At the r2SCAN level, HgMn6Li2O12 (space group P-3) shows a total magnetic moment per atom of 0.99 μB per atom.
At the PBEsol level, Ag2Co3Ru (space group Pmmm) (using the RuCo3Ni2 cell parameters) shows a total magnetic moment per atom of 0.84 μB per atom.